Mg9W12(OH)2S24Br16 in #143 was studied in r2SCAN, where its volume equals 22 Å³/atom. PbY3Bi4Te12 in R3m was studied in RPBE (remark: on (0001)), where its potential of zero charge in RPBE equals 0.72 V and its double layer's capacitance in RPBE equals 13.0 μF/cm².